w-aluminum nitride, N vacancy defect complexed with Al-site Zr, charge +1, spin 1/2, about Cs symmetry, nucleus: Al with 4 N at 1.88 to 1.96 Å, 4.75 Å from the atom with the most spin by HSE06 (remark: the isotropic part lacks core polarization) => smallest-magnitude principal value of the ²⁷Al hyperfine tensor 6.30 MHz, intermediate-magnitude principal component of A(²⁷Al) 6.38 MHz, principal ²⁷Al hyperfine coupling of largest magnitude 9.18 MHz
alpha-alumina in R-3c, Al-site Cd, charge +1, spin 1, about C3 symmetry, nucleus: Al with 6 O at 1.84 to 2.01 Å, 2.01 Å from the atom with the most spin by HSE06 (remark: the isotropic part lacks core polarization) => smallest-magnitude principal value of the ²⁷Al hyperfine tensor -5.82 MHz, intermediate-magnitude principal component of A(²⁷Al) -6.32 MHz, principal ²⁷Al hyperfine coupling of largest magnitude -6.32 MHz